Simulation summary

At the scalar-relativistic r²SCAN level, an isolated pair of neutral He and Br atoms (lowest electronic state found, head-on collision, by centre-of-mass energy) (remark: not checked against measurements) shows a turning-point distance for a collision energy of 1000 eV of 0.237 Å and a turning-point distance for a collision energy of 3000 eV of 0.1356 Å.
According to scalar-relativistic ωB97M-V, the Sr + Ru system (two neutral atoms in free space) (lowest-lying state found, central collision (b = 0), energy in the centre-of-mass frame) (remark: not checked against measurements) has a turning-point distance for a collision energy of 1000 eV of 0.660 Å and a turning-point distance for a collision energy of 3000 eV of 0.4697 Å.
At the scalar-relativistic LDA level, an isolated pair of neutral Cr and Ni atoms (lowest electronic state found, head-on collision, by centre-of-mass energy) (remark: not checked against measurements) shows a turning-point distance for a collision energy of 1 eV of 1.507 Å, a turning-point distance for a collision energy of 3 eV of 1.437 Å, a turning-point distance for a collision energy of 10 eV of 1.299 Å, a turning-point distance for a collision energy of 30 eV of 1.125 Å, a turning-point distance for a collision energy of 100 eV of 0.909 Å and a turning-point distance for a collision energy of 300 eV of 0.705 Å.
According to scalar-relativistic MP2, the Tc + Cs system (two neutral atoms in free space) (lowest-lying state found, central collision (b = 0), energy in the centre-of-mass frame) (remark: not checked against measurements) has a turning-point distance for a collision energy of 1 eV of 2.234 Å, a turning-point distance for a collision energy of 3 eV of 1.995 Å, a turning-point distance for a collision energy of 10 eV of 1.757 Å, a turning-point distance for a collision energy of 30 eV of 1.525 Å, a turning-point distance for a collision energy of 100 eV of 1.240 Å and a turning-point distance for a collision energy of 300 eV of 0.979 Å.
According to scalar-relativistic r²SCAN, the Cu + Pd system (two neutral atoms in free space) (lowest-lying state found, central collision (b = 0), energy in the centre-of-mass frame) (remark: not checked against measurements) has a turning-point distance for a collision energy of 1 eV of 1.768 Å, a turning-point distance for a collision energy of 3 eV of 1.680 Å, a turning-point distance for a collision energy of 10 eV of 1.514 Å, a turning-point distance for a collision energy of 30 eV of 1.312 Å, a turning-point distance for a collision energy of 100 eV of 1.061 Å and a turning-point distance for a collision energy of 300 eV of 0.830 Å.
According to scalar-relativistic MP2, the Pt + Hg system (two neutral atoms in free space) (lowest-lying state found, central collision (b = 0), energy in the centre-of-mass frame) (remark: not checked against measurements) has a turning-point distance for a collision energy of 300 eV of 1.043 Å.
At the scalar-relativistic CCSD(T) level, the Li + Ru system (two neutral atoms in free space) (lowest-lying state found, central collision (b = 0), energy in the centre-of-mass frame) (remark: not checked against measurements) shows a turning-point distance for a collision energy of 1000 eV of 0.3199 Å and a turning-point distance for a collision energy of 3000 eV of 0.1861 Å.
According to scalar-relativistic r²SCAN, the Si + Co system (two neutral atoms in free space) (lowest-lying state found, central collision (b = 0), energy in the centre-of-mass frame) (remark: not checked against measurements; r2SCAN's free Co atom has a configuration that isn't the lowest in CCSD(T)) has a turning-point distance for a collision energy of 1 eV of 1.558 Å, a turning-point distance for a collision energy of 3 eV of 1.483 Å, a turning-point distance for a collision energy of 10 eV of 1.315 Å, a turning-point distance for a collision energy of 30 eV of 1.108 Å and a turning-point distance for a collision energy of 100 eV of 0.876 Å.
At the scalar-relativistic ωB97M-V level, an isolated pair of neutral He and As atoms (lowest electronic state found, head-on collision, by centre-of-mass energy) (remark: not checked against measurements) shows a turning-point distance for a collision energy of 1 eV of 1.997 Å, a turning-point distance for a collision energy of 3 eV of 1.436 Å, a turning-point distance for a collision energy of 10 eV of 1.068 Å, a turning-point distance for a collision energy of 30 eV of 0.828 Å, a turning-point distance for a collision energy of 100 eV of 0.590 Å and a turning-point distance for a collision energy of 300 eV of 0.3883 Å.
At the scalar-relativistic Hartree-Fock level, the Hg + Pb system (two neutral atoms in free space) (lowest-lying state found, central collision (b = 0), energy in the centre-of-mass frame) (remark: not checked against measurements; lacks spin-orbit coupling, which matters here) shows a turning-point distance for a collision energy of 1 eV of 2.445 Å, a turning-point distance for a collision energy of 3 eV of 2.195 Å, a turning-point distance for a collision energy of 10 eV of 1.903 Å, a turning-point distance for a collision energy of 30 eV of 1.634 Å and a turning-point distance for a collision energy of 100 eV of 1.343 Å.
At the scalar-relativistic PBE0 level, the F + Fe system (two neutral atoms in free space) (lowest-lying state found, central collision (b = 0), energy in the centre-of-mass frame) (remark: not checked against measurements) shows a turning-point distance for a collision energy of 1 eV of 1.306 Å, a turning-point distance for a collision energy of 3 eV of 1.259 Å, a turning-point distance for a collision energy of 10 eV of 1.151 Å, a turning-point distance for a collision energy of 30 eV of 0.989 Å, a turning-point distance for a collision energy of 100 eV of 0.756 Å and a turning-point distance for a collision energy of 300 eV of 0.564 Å.
According to scalar-relativistic MP2, the C + Sr system (two neutral atoms in free space) (lowest-lying state found, central collision (b = 0), energy in the centre-of-mass frame) (remark: not checked against measurements) has a turning-point distance for a collision energy of 1000 eV of 0.3931 Å and a turning-point distance for a collision energy of 3000 eV of 0.2454 Å.